bixbyite indium(III) oxide, Zn dopant on an In site (Zn_{In}), In site of C2 symmetry, q = 0, 1 unpaired e⁻, n_d = 1×10²⁰ cm⁻³
functional: r2SCAN + T-matrix and Boltzmann transport
remark: this method missed its lab check; leaves out scattering by the defect's spin or reorientation; the change in the bonds probably reaches beyond the atoms calculated; sensitive to a small gap between the defect's levels
κ_L (300 K, defect mass perturbation only): 13.2 W m-1 K-1
κ_lat at 300 K with the defect modeled as a pure force-constant perturbation: 12.2 W m-1 K-1

BN (space group F-43m), interstitial C, charge -1, 1 unpaired electron, no free-carrier scattering, 1e20 defects/cm³
functional: r2SCAN + T-matrix and Boltzmann transport
remark: this method missed its lab check on dopants that give free carriers; the defect's scattering is probably a little low; leaves out scattering by the defect's spin or reorientation
LTC at 300 K with the defect modelled as massless and altering only the interatomic force constants: 405 W m-1 K-1